At the r²SCAN level, fcc Cu symmetric tilt Σ5 (310)/[001] GB with Pd solute (replacing Cu at the most open boundary site, coverage of one solute atom per 0.81 nm²) (remark: this method missed its lab check) shows a solute binding energy relative to a substitutional site in bulk Cu, negative if bound of -0.47 eV.